{"formula": "zinc-blende GaSb", "sg": "F-43m", "case": "Be on Ga's site next to a vacancy of Sb, charge +2, C3v symmetry", "xc": "r2SCAN meta-GGA", "⟨d(Be–Sb)⟩ (defect Be, 3 neighbors, 64-site cell, 1 k-point) [Å]": 2.415, "total magnetic moment (spin contribution) [μ_B]": 0}